First-principles data

Formula & Case & Method & Remark & Segregation energy from its most stable site in bulk W (negative if bound) (most stable site) [eV] \\
\hline
Zn at the Σ3 (112)[1-10] twin (coherent, symmetric tilt) in bcc W & 1.36 at/nm² of solute & PBEsol & the same calculation in r2SCAN missed its lab check & -0.26 \\